Calculated properties

Q: What does r2SCAN meta-GGA give for BiInO3 in Pna21?
A: The ρ is 8.73 g/cm3 and the energy of cohesion is 4.18 eV atom⁻¹.

Task: estimate the r2SCAN meta-GGA result for monoclinic BNi3Si in C2/m.
Answer: E_surf for the lowest-energy termination of the most easily formed face in the B-rich limit 1.42 J/m^2 and WF of the energetically favored termination of the easiest-to-form face at the B-rich end of the chemical potential range 4.81 eV